DFT results

mBEEF predicts that a neutral tungsten vacancy in HfW2Fe9 (R-3m, No. 166) (cell size N_atoms = 36) has a density of states N(E) averaged over approximately E_F ± 0.4 eV of 0.774 states/eV per atom, an electron spin polarization in an energy window around E_F of -6.86 %, a net magnetic moment of the simulation cell (spin only) of 58.2 μ_B and a largest local magnetic moment (spin contribution) of 2.495 μ_B.

HISS predicts that HfZrS2Te2 (Cm, No. 8) has a theoretical lowest direct bandgap of 0.928 eV.

rVV10 predicts that Sb substituting for P in PH4I (P4/nmm) (1 in 8) has a theoretical largest spacing between adjacent energy levels near the Fermi level of 3.473 eV and a theoretical occupied-unoccupied gap of 3.473 eV.

HSE06 gives CsTlCu2Cl4 (I222, No. 23) a formation energy of -1.14 eV atom⁻¹.

HSE06 gives Mg3Ir2Ag (P4/mmm, No. 123) (remark: doubtful: it includes the strain energy of another functional's geometry) a formation energy of -0.35 eV atom⁻¹.

r²SCAN+D3(BJ) predicts that In4Sb2Te9 (C2/m, No. 12) has a mean Sb–neighbor distance (6 nearest neighbors) of 3.049 Å and a mean In–neighbor distance (6 nearest neighbors) of 3.014 Å.

SCAN predicts that the Ca2MgWN4(110) surface (Pmn2_1, No. 31) (d_slab = 9.5 Å) has a theoretical VBM–CBM gap of 2.37 eV.

GGA-PBEsol gives an arsenic atom occupying a germanium lattice site in Ge2N2O (Cm, No. 8) (substitution level 1/12) (remark: doubtful: it relaxed to a cell whose proportions differ from the given one's by over 8%) a net magnetic moment of the simulation cell (spin only) of 1 μ_B and a largest local magnetic moment (spin contribution) of 0.209 μ_B.

LDA gives a two-dimensional structure of LiO2Cl a conduction band minimum below the vacuum level of 0.93 eV.

HSE06 gives a neutral arsenic-on-antimony antisite in InAl3As3Sb (P3m1, No. 156) (cell size N_atoms = 32) a theoretical largest spacing between adjacent energy levels near the Fermi level of 1.224 eV and a theoretical occupied-unoccupied gap of 1.224 eV.

MS0 gives a neutral platinum vacancy (site 2 of 3) in Ca2Pt4Zn3Ga (P-4m2, No. 115) (30-atom host supercell, chemical potentials taken from the elemental phases) (remark: doubtful: it includes the strain energy of another functional's geometry) a defect formation energy of 1.69 eV.

HSE06 predicts that Lu2Sc2InN5 (C2) has a theoretical VBM–CBM gap of 1.85 eV.

LDA gives the CuInGa3(010) surface (P2_1/m, No. 11) (d_slab = 5.8 Å) a density of states N(E) averaged over approximately E_F ± 0.2 eV of 0.398 states/eV per atom.

r²SCAN+rVV10 gives a neutral oxygen interstitial defect in Cs3RbBr4 (I4/mmm, No. 139) (32-atom host supercell, chemical potentials taken from the elemental phases) a defect formation energy of 1.13 eV.

GGA-PBEsol predicts that a lead atom occupying an indium lattice site in InGa3As4 (P3m1, No. 156) (substitution level 1/4) has a theoretical occupied-unoccupied gap of 0.000 eV.

r²SCAN+SOC predicts that HfTaSb2 (P2_1, No. 4) has a density of states N(E) averaged over approximately E_F ± 0.4 eV of 0.445 states/eV per atom and a mixing enthalpy with respect to P213 HfSb and P213 TaSb of -8.569 meV/atom.